Relaxed structures from a DFT study of these cases:
- an O vacancy with 2 N in place of 2 O beside it near the interface of amorphous HfO2 on monolayer WSe2
- an O vacancy near the interface of amorphous HfO2 on monolayer WSe2

They can include metastable forms and reference structures, such as a clean host or a free molecule. Learned potentials proposed many of the starting structures, and made any amorphous part.

A periodic cell (H8Hf50N2O101Se32W16), relaxed in r2SCAN+rVV10:
209
Lattice="13.1978 0 0 0 11.4296 0 0 0 20.1295" pbc="T T T"
Se 8.61 0.623 1.54
Se 6.932 3.477 1.516
Se 10.272 3.475 1.539
Se 5.246 6.343 1.539
Se 8.598 6.367 1.521
Se 6.96 9.226 1.55
Se 1.964 0.613 1.595
Se 5.273 0.644 1.577
Se 11.899 0.628 1.577
Se 3.601 3.447 1.578
Se 0.331 3.476 1.562
Se 1.97 6.348 1.582
Se 11.906 6.336 1.563
Se 0.335 9.2 1.577
Se 3.6 9.239 1.59
Se 10.262 9.213 1.563
W 8.602 2.538 3.186
W 11.884 2.531 3.24
W 5.289 2.553 3.224
W 0.321 5.378 3.236
W 3.613 5.37 3.214
W 6.941 5.393 3.167
W 10.243 5.387 3.196
W 11.889 8.238 3.236
W 5.279 8.271 3.189
W 8.598 8.262 3.208
W 6.953 11.125 3.217
W 10.244 11.113 3.236
W 1.962 2.518 3.251
W 1.982 8.257 3.251
W 0.328 11.096 3.265
W 3.63 11.117 3.262
Se 6.973 3.506 4.838
Se 5.285 6.344 4.809
Se 8.579 6.338 4.843
Se 1.979 0.623 4.932
Se 11.875 0.635 4.919
Se 5.315 0.662 4.906
Se 8.59 0.653 4.888
Se 0.316 3.49 4.915
Se 3.616 3.478 4.891
Se 10.22 3.498 4.876
Se 1.968 6.332 4.88
Se 11.866 6.331 4.901
Se 0.328 9.187 4.924
Se 3.653 9.195 4.91
Se 6.936 9.206 4.868
Se 10.234 9.2 4.901
H 5.763 6.84 7.024
H 2.747 5.994 7.099
O 5.396 3.524 7.208
H 8.547 7.177 7.304
H 0.455 0.551 7.419
O 0.213 11.047 7.572
O 3.456 6.294 7.688
O 0.923 2.196 7.773
O 11 2.432 7.779
O 6.094 6.426 7.833
O 8.41 7.858 7.978
Hf 5.879 1.803 8.171
O 2.771 9.502 8.236
O 3.928 1.063 8.291
O 0.988 7.801 8.533
Hf 12.65 3.179 8.648
Hf 4.876 4.807 8.601
O 12.789 5.101 8.696
N 6.095 11.149 8.687
O 11.982 8.93 8.857
O 3.008 3.96 9.031
Hf 0.681 9.858 8.999
N 7.745 1.842 9.088
Hf 2.373 2 9.111
Hf 9.812 2.008 9.242
O 10.625 6.794 9.156
Hf 2.939 7.641 9.166
Hf 10.032 8.719 9.172
Hf 4.216 10.572 9.201
O 4.929 8.531 9.332
Hf 6.806 7.555 9.428
O 9.921 11.141 9.432
O 9.111 3.956 9.535
Hf 12.67 6.901 9.578
O 5.49 3.112 9.709
O 1.978 0.106 9.852
O 8.054 9.229 9.858
Hf 7.678 11.261 9.91
O 6.496 5.478 10.066
O 4.027 6.057 10.225
O 0.828 3.01 10.28
O 11.488 2.581 10.36
Hf 7.274 3.409 10.632
Hf 9.78 5.497 10.623
O 1.598 6.395 10.603
O 2.065 9.193 10.675
O 8.537 7.019 10.785
O 12.769 10.964 10.91
Hf 2.369 4.489 10.958
O 3.221 2.289 11.096
O 10.356 9.059 11.186
O 4.46 10.834 11.234
O 9.033 0.974 11.331
O 12.96 8.085 11.261
O 11.533 5.943 11.425
Hf 10.77 11.152 11.465
O 6.269 7.858 11.556
O 7.105 10.435 11.736
O 6.517 1.729 11.832
Hf 1.469 11.073 11.8
Hf 5.233 6.017 11.856
Hf 12.788 2.734 11.985
O 8.78 4.313 11.985
Hf 1.657 7.845 12.141
Hf 8.371 8.665 12.066
Hf 4.474 1.323 12.26
O 6.252 4.321 12.388
O 0.914 4.351 12.409
O 3.699 4.757 12.412
O 3.709 7.897 12.467
Hf 5.232 9.406 12.579
O 0.787 1.344 12.779
O 11.32 1.278 12.772
Hf 11.661 7.592 12.76
O 9.402 10.536 13.049
O 2.969 0.207 13.138
Hf 7.75 0.494 13.083
O 1.206 9.601 13.173
O 9.68 7.766 13.369
O 11.883 3.744 13.474
O 5.658 11.398 13.599
O 0.454 7.157 13.654
O 7.094 8.89 13.708
O 8.551 2.231 13.799
Hf 7.789 4.164 13.769
O 11.79 9.399 13.783
O 3.826 2.449 13.932
O 5.174 6.295 14.012
O 7.893 6.141 14.076
Hf 0.188 5.112 14.238
Hf 10.549 2.439 14.273
O 11.52 6.178 14.277
Hf 4.24 4.364 14.423
Hf 2.018 1.521 14.471
O 2.584 5.6 14.606
O 4.747 9.047 14.606
O 0.853 3.157 14.875
O 6.209 3.848 15
Hf 10.167 10.104 14.952
O 9.582 4.243 15.075
Hf 9.718 6.422 15.123
Hf 6.617 7.484 15.068
Hf 0.299 9.429 15.051
O 7.799 11.253 15.108
Hf 3.447 7.305 15.23
O 10.195 0.738 15.389
O 1.311 11.245 15.428
Hf 5.688 10.721 15.51
O 1.995 8.574 15.781
O 10.123 8.324 15.917
O 11.965 10.406 16.023
O 11.558 2.619 16.117
O 0.039 5.19 16.25
O 7.953 6.8 16.408
O 5.151 7.084 16.361
O 2.377 2.053 16.496
O 4.223 4.007 16.526
O 6.135 1.127 16.582
O 6.678 9.291 16.562
O 4.069 11.07 16.772
Hf 8.342 0.786 16.907
O 8.159 2.861 16.855
Hf 0.298 3.203 16.917
O 12.805 8.032 16.899
Hf 6.215 3.383 16.999
O 10.221 5.801 17.076
O 2.925 6.584 17.063
O 9.662 10.576 17.148
Hf 11.439 0.592 17.21
Hf 10.114 3.714 17.264
Hf 1.999 0.124 17.404
O 0.14 1.173 17.615
Hf 1.664 7.991 17.842
Hf 10.837 8.844 17.791
O 9.981 1.687 18.03
O 6.45 5.118 17.995
Hf 12.36 6.083 17.963
Hf 3.261 3.091 18.104
O 11.915 4.069 18.204
Hf 4.728 6.453 18.192
Hf 8.161 6.403 18.299
O 1.411 9.939 18.317
Hf 5.133 0.479 18.379
O 1.455 3.711 18.416
O 7.344 0.014 18.491
Hf 7.087 9.394 18.511
O 5.28 2.558 18.606
O 8.865 8.336 18.571
O 11.757 10.5 18.713
O 3.174 1.092 18.793
O 9.006 4.558 18.919
O 0.798 6.605 18.911
O 6.449 7.463 18.875
O 3.603 8.064 18.907
H 12.7 10.373 18.936
O 11.232 7.361 18.978
O 3.644 4.961 19.14
H 4.105 8.893 19.137
O 5.276 10.072 19.135
H 2.719 5.261 19.252
H 8.477 3.961 19.467

A periodic cell (H8Hf50N2O101Se32W16), relaxed in HSE06+D3(BJ):
209
Lattice="13.1978 0 0 0 11.4296 0 0 0 20.1295" pbc="T T T"
Se 8.621 0.648 1.544
Se 6.943 3.5 1.531
Se 10.283 3.497 1.55
Se 8.609 6.384 1.537
Se 1.977 0.639 1.6
Se 5.281 0.668 1.584
Se 11.912 0.65 1.576
Se 0.347 3.499 1.572
Se 3.615 3.474 1.591
Se 1.983 6.368 1.59
Se 5.257 6.361 1.555
Se 11.916 6.358 1.567
Se 0.351 9.219 1.583
Se 6.971 9.244 1.559
Se 10.273 9.233 1.566
Se 3.61 9.256 1.596
W 1.978 2.541 3.247
W 11.898 2.549 3.23
W 5.299 2.574 3.219
W 8.612 2.559 3.182
W 0.335 5.403 3.229
W 3.624 5.393 3.215
W 6.952 5.413 3.169
W 10.256 5.41 3.192
W 1.995 8.274 3.245
W 5.29 8.292 3.183
W 8.611 8.282 3.2
W 11.901 8.26 3.224
W 6.965 11.147 3.204
W 10.257 11.134 3.221
W 0.342 11.118 3.251
W 3.64 11.136 3.251
Se 6.981 3.524 4.827
Se 5.296 6.37 4.795
Se 8.594 6.361 4.827
Se 6.948 9.231 4.843
Se 1.989 0.642 4.909
Se 5.324 0.676 4.876
Se 8.603 0.671 4.862
Se 11.889 0.651 4.89
Se 0.328 3.512 4.889
Se 3.633 3.499 4.879
Se 10.236 3.517 4.856
Se 1.98 6.352 4.87
Se 11.88 6.355 4.879
Se 0.339 9.21 4.898
Se 3.664 9.218 4.886
Se 10.248 9.224 4.872
H 5.778 6.835 6.987
H 2.754 5.923 7.176
O 5.42 3.602 7.285
H 8.543 7.228 7.276
H 0.37 0.56 7.45
O 0.191 11.053 7.622
O 11.196 2.194 7.651
O 0.951 2.27 7.747
O 3.476 6.27 7.71
O 6.093 6.486 7.827
O 8.448 7.868 7.988
Hf 5.963 1.919 8.231
O 2.841 9.556 8.233
O 3.961 1.141 8.323
O 13.009 5.19 8.431
Hf 12.658 3.3 8.541
O 1.063 7.848 8.506
Hf 4.926 4.872 8.694
N 6.137 11.301 8.804
O 11.986 8.858 8.888
N 7.934 2.041 9.002
Hf 0.69 9.859 9.03
Hf 10.039 1.905 9.14
Hf 2.347 1.996 9.11
O 3.071 3.922 9.136
O 10.738 6.651 9.096
Hf 3.013 7.704 9.139
Hf 4.225 10.66 9.219
Hf 10.053 8.508 9.295
O 4.977 8.614 9.337
Hf 6.827 7.611 9.428
Hf 12.801 6.871 9.499
O 10.641 3.82 9.609
O 9.923 11.218 9.6
O 2.011 0.078 9.837
O 5.609 3.126 9.809
O 8.133 9.278 9.889
Hf 7.779 11.286 9.928
O 6.447 5.683 10.072
O 0.666 3.062 10.228
O 3.987 6.127 10.249
O 11.604 1.617 10.49
Hf 9.949 5.407 10.585
O 1.536 6.306 10.597
O 8.745 7.107 10.703
O 2.128 9.106 10.667
Hf 7.312 2.963 10.919
O 12.961 10.712 10.938
Hf 2.353 4.454 10.999
O 3.087 2.224 11.145
O 13.013 8.023 11.245
O 10.473 9.05 11.246
O 8.525 1.252 11.346
O 4.289 10.823 11.3
Hf 11.071 11.187 11.401
O 11.526 5.959 11.495
O 6.346 7.898 11.566
O 8.757 4.194 11.748
O 7.047 10.482 11.717
Hf 5.268 6.067 11.83
Hf 1.661 10.943 11.828
Hf 12.777 2.556 11.976
Hf 1.673 7.749 12.142
Hf 8.425 8.747 12.074
O 6.268 1.791 12.196
Hf 4.325 1.298 12.367
O 0.914 4.203 12.448
O 6.307 4.388 12.401
O 3.753 4.74 12.377
O 3.748 7.875 12.484
Hf 5.246 9.394 12.602
O 0.801 1.215 12.736
Hf 11.677 7.646 12.73
O 11.342 1.138 12.92
O 9.377 10.625 12.96
Hf 7.645 0.463 13.158
O 1.284 9.489 13.199
O 2.942 0.152 13.314
O 11.757 3.673 13.324
O 9.714 7.985 13.492
O 0.442 7.009 13.585
O 5.575 11.307 13.642
Hf 7.818 4.217 13.749
O 7.124 8.937 13.704
O 8.525 2.255 13.785
O 11.886 9.431 13.778
O 3.715 2.468 13.972
O 7.977 6.193 14.015
O 5.252 6.316 13.994
Hf 0.012 5.017 14.15
O 11.444 6.172 14.203
Hf 10.498 2.387 14.296
Hf 4.322 4.368 14.377
Hf 1.93 1.522 14.516
O 2.733 5.57 14.625
O 4.798 8.991 14.636
O 0.665 3.065 14.857
Hf 10.214 10.046 14.859
O 6.301 3.888 15.011
Hf 6.629 7.513 15.047
O 9.577 4.254 15.065
Hf 9.716 6.455 15.145
Hf 0.329 9.427 15.116
O 7.711 11.286 15.148
Hf 3.497 7.286 15.243
O 10.136 0.681 15.398
O 1.274 11.237 15.488
Hf 5.637 10.713 15.57
O 2.041 8.563 15.786
O 10.167 8.331 15.95
O 11.932 10.384 16.032
O 11.487 2.598 16.128
O 13.173 5.167 16.166
O 7.948 6.826 16.389
O 5.196 7.045 16.365
O 2.314 2.072 16.495
O 4.268 3.947 16.489
O 6.106 1.132 16.632
O 6.654 9.309 16.607
O 12.877 8.04 16.848
O 4.038 11.087 16.827
Hf 8.325 0.768 16.936
O 8.164 2.841 16.87
Hf 0.246 3.21 16.928
Hf 6.225 3.382 17.014
O 10.168 5.796 17.085
O 2.966 6.596 17.085
Hf 11.399 0.577 17.209
O 9.631 10.578 17.197
Hf 10.089 3.708 17.287
Hf 1.97 0.158 17.453
O 0.096 1.19 17.628
Hf 1.702 8.004 17.843
Hf 10.789 8.881 17.817
Hf 12.381 6.122 17.901
O 6.465 5.126 17.997
O 9.97 1.681 18.051
Hf 3.257 3.122 18.073
O 11.909 4.102 18.177
Hf 4.752 6.47 18.207
Hf 8.166 6.407 18.283
O 1.405 9.948 18.321
Hf 5.124 0.505 18.425
O 1.455 3.761 18.365
O 7.322 0.024 18.533
O 5.269 2.584 18.622
O 8.858 8.339 18.593
Hf 7.073 9.406 18.552
O 11.761 10.508 18.723
O 3.157 1.146 18.802
O 8.993 4.566 18.942
O 0.799 6.617 18.872
O 11.252 7.367 18.931
O 6.464 7.466 18.895
O 3.625 8.082 18.92
H 12.705 10.373 18.912
O 3.66 4.965 19.132
H 4.124 8.908 19.149
H 2.741 5.269 19.238
O 5.268 10.087 19.164
H 8.467 3.992 19.506

A periodic cell (H8Hf50N2O101Se32W16, charge +1, net moment 1 μB), relaxed in HSE06+D3(BJ):
209
Lattice="13.1978 0 0 0 11.4296 0 0 0 20.1295" pbc="T T T"
Se 8.67 0.656 1.534
Se 6.984 3.503 1.531
Se 10.33 3.5 1.548
Se 8.654 6.386 1.526
Se 7.011 9.253 1.55
Se 2.021 0.646 1.614
Se 5.32 0.68 1.588
Se 11.964 0.656 1.578
Se 0.395 3.506 1.587
Se 3.656 3.482 1.604
Se 2.028 6.373 1.611
Se 5.291 6.362 1.556
Se 11.973 6.353 1.584
Se 0.397 9.228 1.589
Se 10.324 9.239 1.558
Se 3.647 9.266 1.602
W 5.346 2.582 3.226
W 8.657 2.562 3.178
W 11.942 2.556 3.235
W 0.383 5.404 3.249
W 3.669 5.4 3.229
W 6.996 5.42 3.162
W 10.298 5.412 3.19
W 5.333 8.299 3.176
W 8.658 8.288 3.184
W 11.946 8.266 3.227
W 10.3 11.139 3.213
W 7.014 11.157 3.195
W 2.022 2.545 3.263
W 2.039 8.283 3.253
W 0.385 11.122 3.261
W 3.686 11.143 3.258
Se 7.031 3.536 4.825
Se 5.351 6.385 4.796
Se 8.636 6.372 4.816
Se 6.998 9.238 4.83
Se 2.034 0.641 4.922
Se 5.381 0.68 4.881
Se 8.653 0.674 4.852
Se 11.924 0.656 4.893
Se 0.369 3.511 4.907
Se 3.681 3.504 4.887
Se 10.274 3.521 4.856
Se 2.025 6.366 4.881
Se 11.916 6.361 4.884
Se 0.38 9.213 4.907
Se 3.717 9.223 4.882
Se 10.286 9.229 4.866
H 2.911 5.687 6.973
H 5.819 6.683 6.989
O 5.467 3.453 7.309
H 8.442 7.054 7.295
H 0.271 0.306 7.538
O 3.491 6.002 7.675
O 0.935 2.113 7.786
O 13.193 10.837 7.759
O 11.072 2.443 7.864
O 6.091 6.369 7.861
O 3.155 9.3 7.917
O 8.395 7.702 8.008
O 3.994 0.946 8.209
Hf 5.954 1.73 8.172
N 7.977 1.233 8.356
O 13.15 5.115 8.423
O 1.016 7.81 8.495
Hf 12.731 3.255 8.592
Hf 4.987 4.738 8.706
Hf 2.998 7.592 8.924
O 11.842 8.608 8.903
Hf 2.418 1.885 9.041
O 10.707 6.259 9.047
Hf 9.707 2.021 9.155
O 3.22 3.742 9.242
Hf 0.46 9.697 9.232
Hf 4.017 10.459 9.238
N 6.022 11.165 9.189
Hf 9.974 8.098 9.349
O 5.01 8.472 9.424
Hf 12.774 6.73 9.511
Hf 6.779 7.531 9.46
O 8.792 3.798 9.624
O 2.031 11.357 9.649
O 5.806 2.966 9.766
O 8.209 9.171 9.912
Hf 7.889 11.224 9.941
O 10.143 0.118 9.991
O 6.385 5.598 10.14
O 0.858 2.99 10.245
O 3.909 6.028 10.223
O 11.415 3.371 10.372
O 2.324 9.055 10.386
O 1.477 6.319 10.615
Hf 10.018 5.114 10.668
O 8.89 6.927 10.813
O 13.013 10.943 10.905
Hf 2.369 4.546 10.95
O 8.287 1.476 11.127
O 3.051 1.753 11.123
Hf 7.303 3.321 11.051
O 13.105 8.251 11.089
O 10.465 8.962 11.236
O 11.698 6.087 11.368
O 4.25 10.74 11.377
O 6.425 7.845 11.605
O 7.082 10.473 11.744
Hf 11.139 10.981 11.658
Hf 1.775 11.367 11.736
Hf 12.792 2.889 11.935
Hf 5.181 6.104 11.864
Hf 1.742 7.924 11.989
Hf 8.433 8.696 12.116
O 8.947 4.268 12.159
O 6.301 2.009 12.433
O 0.955 4.374 12.445
O 3.775 4.662 12.371
O 3.795 7.846 12.407
Hf 4.436 1.28 12.46
O 11.29 1.433 12.491
O 6.415 4.555 12.466
Hf 11.721 7.695 12.63
Hf 5.277 9.385 12.59
O 0.784 1.418 12.754
O 1.429 9.734 12.944
O 9.359 10.664 12.921
Hf 7.636 0.547 13.161
O 2.973 0.271 13.399
O 11.89 9.711 13.434
O 11.904 3.817 13.468
O 0.476 7.33 13.531
O 9.795 8.078 13.546
O 5.609 11.309 13.625
O 7.136 8.912 13.754
O 8.584 2.242 13.852
Hf 7.84 4.223 13.935
O 3.749 2.55 13.98
O 5.174 6.328 14.037
O 8.008 6.223 14.115
Hf 10.572 2.454 14.194
O 11.54 6.289 14.173
Hf 0.186 5.209 14.279
Hf 1.96 1.664 14.527
Hf 4.243 4.436 14.468
O 2.573 5.671 14.576
O 4.724 9.031 14.611
Hf 0.454 9.628 14.757
Hf 10.23 9.994 14.833
O 0.799 3.279 14.934
O 10.489 0.62 15.06
O 6.205 3.921 15.066
O 9.618 4.254 15.111
Hf 6.621 7.509 15.111
O 7.722 11.357 15.13
Hf 9.795 6.471 15.175
Hf 3.407 7.367 15.263
O 1.295 11.329 15.395
Hf 5.616 10.725 15.576
O 1.837 8.576 15.742
O 12.051 10.219 15.891
O 10.215 8.293 15.986
O 11.496 2.617 16.067
O 13.114 5.256 16.285
O 7.954 6.85 16.447
O 5.117 7.094 16.379
O 2.366 2.075 16.511
O 4.194 4.047 16.552
O 6.615 9.328 16.609
O 6.059 1.102 16.661
O 4.003 11.054 16.819
O 8.098 2.83 16.88
O 9.696 10.591 16.927
Hf 11.437 0.529 16.987
Hf 8.278 0.74 16.979
Hf 0.188 3.254 16.957
Hf 6.176 3.418 17.066
O 10.174 5.772 17.092
O 2.864 6.667 17.064
Hf 10.057 3.682 17.249
O 12.683 7.92 17.24
Hf 1.958 0.142 17.416
O 0.094 1.174 17.514
O 9.978 1.597 17.877
Hf 1.53 7.984 17.886
Hf 10.811 8.8 17.863
O 6.44 5.148 18.015
Hf 3.199 3.125 18.122
O 11.84 4.009 18.214
Hf 12.292 6.068 18.156
Hf 4.685 6.484 18.217
Hf 8.183 6.435 18.335
O 1.376 9.948 18.309
Hf 5.061 0.502 18.437
O 1.387 3.714 18.425
O 5.21 2.586 18.638
O 8.798 8.42 18.572
Hf 6.986 9.383 18.594
O 11.718 10.523 18.607
O 7.332 11.425 18.551
O 3.109 1.119 18.801
H 12.655 10.421 18.845
O 8.968 4.543 18.917
O 6.418 7.453 18.913
O 3.54 8.055 18.945
O 0.792 6.561 19.023
O 3.573 4.999 19.135
O 10.991 7.244 19.072
H 4.003 8.885 19.198
O 5.203 10.107 19.186
H 2.661 5.317 19.272
H 8.444 3.985 19.5

A periodic cell (H8Hf50N2O101Se32W16, charge +2), relaxed in HSE06+D3(BJ):
209
Lattice="13.1978 0 0 0 11.4296 0 0 0 20.1295" pbc="T T T"
Se 8.662 0.634 1.548
Se 6.993 3.48 1.549
Se 2.039 0.628 1.619
Se 11.964 0.621 1.594
Se 5.331 0.654 1.628
Se 0.393 3.485 1.598
Se 3.675 3.455 1.613
Se 10.33 3.482 1.571
Se 5.303 6.34 1.592
Se 11.969 6.327 1.595
Se 2.049 6.359 1.603
Se 8.648 6.368 1.55
Se 0.393 9.212 1.598
Se 3.665 9.233 1.611
Se 7.022 9.23 1.569
Se 10.322 9.217 1.588
W 8.662 2.534 3.204
W 11.95 2.511 3.248
W 0.429 5.409 3.249
W 3.659 5.351 3.248
W 7.004 5.383 3.193
W 10.282 5.407 3.211
W 11.955 8.223 3.24
W 5.355 8.295 3.2
W 8.661 8.26 3.217
W 7.025 11.122 3.225
W 10.283 11.134 3.236
W 2.014 2.533 3.269
W 5.364 2.581 3.256
W 2.016 8.261 3.261
W 0.418 11.111 3.276
W 3.684 11.096 3.276
Se 5.344 6.353 4.807
Se 2.046 0.632 4.94
Se 11.935 0.626 4.915
Se 5.379 0.652 4.893
Se 8.653 0.655 4.891
Se 0.376 3.499 4.907
Se 3.69 3.476 4.917
Se 7.039 3.51 4.87
Se 10.287 3.501 4.872
Se 8.636 6.347 4.853
Se 11.933 6.329 4.896
Se 2.039 6.354 4.909
Se 0.381 9.195 4.925
Se 3.711 9.188 4.899
Se 7.008 9.215 4.875
Se 10.299 9.208 4.881
H 5.624 6.854 7.023
O 5.434 3.485 7.252
H 8.46 6.863 7.399
H 2.558 5.455 7.517
H 0.286 0.3 7.587
O 3.367 5.963 7.638
O 0.039 10.804 7.716
O 0.902 2.128 7.777
O 11.073 2.499 7.851
O 5.896 6.499 7.873
O 3.328 9.286 7.853
O 8.389 7.599 8.012
O 3.933 1.004 8.127
Hf 5.982 1.696 8.149
N 8.025 1.309 8.281
O 13.182 5.138 8.366
O 1.05 7.829 8.495
Hf 12.719 3.288 8.616
Hf 4.947 4.733 8.669
Hf 3.061 7.652 8.893
O 11.845 8.601 8.885
Hf 2.405 1.89 9.027
O 10.722 6.255 9.04
Hf 9.684 2.03 9.138
N 5.952 11.273 9.144
O 3.182 3.77 9.209
Hf 4.075 10.53 9.239
Hf 0.445 9.7 9.262
Hf 9.97 8.09 9.352
Hf 12.793 6.734 9.503
Hf 6.769 7.548 9.48
O 8.802 3.836 9.622
O 5.024 8.533 9.557
O 2.032 11.365 9.644
O 5.799 2.993 9.718
O 8.19 9.182 9.832
Hf 7.776 11.231 9.817
O 10.182 0.161 9.984
O 6.372 5.608 10.095
O 3.881 6.04 10.225
O 0.854 3.015 10.255
O 11.442 3.428 10.392
O 2.317 9.042 10.352
Hf 10.032 5.119 10.676
O 1.42 6.286 10.657
O 8.901 6.949 10.814
O 13.022 10.957 10.909
Hf 7.291 3.344 11
Hf 2.364 4.542 10.958
O 8.237 1.473 11.054
O 3.06 1.787 11.109
O 13.105 8.278 11.075
O 10.46 8.985 11.223
O 11.708 6.118 11.364
O 4.172 10.755 11.403
O 6.457 7.827 11.625
Hf 11.124 11.015 11.626
O 7.114 10.455 11.723
Hf 1.804 11.368 11.733
Hf 5.172 6.111 11.84
Hf 12.801 2.9 11.95
Hf 1.745 7.919 11.964
Hf 8.44 8.731 12.102
O 8.962 4.259 12.156
Hf 4.44 1.31 12.449
O 6.306 2.046 12.428
O 6.433 4.585 12.433
O 3.786 4.659 12.371
O 3.795 7.846 12.396
O 11.296 1.453 12.508
O 0.973 4.362 12.481
Hf 5.275 9.398 12.533
Hf 11.724 7.713 12.624
O 0.797 1.424 12.758
O 1.449 9.736 12.937
O 9.382 10.687 12.924
Hf 7.643 0.559 13.1
O 2.986 0.298 13.41
O 11.9 9.71 13.448
O 11.913 3.828 13.49
O 0.48 7.347 13.526
O 9.795 8.095 13.546
O 5.624 11.319 13.572
O 8.597 2.243 13.84
O 7.147 8.934 13.752
Hf 7.84 4.217 13.9
O 3.75 2.566 13.985
O 5.17 6.331 14.021
O 8.017 6.217 14.1
Hf 10.575 2.46 14.198
O 11.544 6.303 14.175
Hf 0.191 5.22 14.282
Hf 1.962 1.673 14.519
Hf 4.233 4.453 14.456
O 2.571 5.691 14.574
O 4.726 9.047 14.569
Hf 0.461 9.635 14.736
Hf 10.247 9.998 14.822
O 0.81 3.296 14.966
O 6.2 3.923 15.045
O 10.457 0.635 15.099
O 9.62 4.261 15.123
Hf 6.617 7.507 15.053
O 7.714 11.368 15.098
Hf 9.795 6.478 15.161
Hf 3.408 7.393 15.238
O 1.302 11.337 15.395
Hf 5.631 10.735 15.514
O 1.839 8.593 15.753
O 12.062 10.235 15.897
O 10.229 8.295 15.984
O 11.507 2.623 16.085
O 13.113 5.267 16.305
O 7.943 6.881 16.418
O 5.116 7.125 16.355
O 2.383 2.069 16.518
O 6.061 1.122 16.624
O 4.197 4.072 16.563
O 6.61 9.338 16.574
O 4.023 11.043 16.804
Hf 8.294 0.743 16.934
O 8.107 2.837 16.884
O 9.699 10.582 16.947
Hf 11.443 0.531 16.996
Hf 0.19 3.262 16.968
Hf 6.175 3.395 17.027
O 10.142 5.796 17.121
O 2.869 6.678 17.055
Hf 10.06 3.685 17.246
O 12.694 7.926 17.248
Hf 1.962 0.137 17.402
O 0.105 1.175 17.529
O 9.98 1.602 17.886
Hf 1.538 7.99 17.88
Hf 10.816 8.803 17.856
O 6.449 5.135 17.99
Hf 3.209 3.113 18.11
O 11.837 4.027 18.235
Hf 12.302 6.08 18.159
Hf 4.689 6.464 18.169
Hf 8.177 6.417 18.279
O 1.393 9.948 18.336
Hf 5.073 0.486 18.388
O 1.399 3.7 18.451
Hf 6.994 9.369 18.521
O 7.334 11.416 18.506
O 5.221 2.566 18.63
O 8.801 8.399 18.591
O 11.736 10.514 18.623
O 3.124 1.101 18.804
H 12.686 10.396 18.799
O 8.958 4.536 18.94
O 6.409 7.446 18.899
O 0.799 6.574 19.05
O 3.558 8.03 18.971
O 11.038 7.274 19.117
O 3.584 4.993 19.153
H 2.664 5.307 19.234
H 4.038 8.861 19.182
O 5.242 10.114 19.223
H 8.353 3.957 19.41
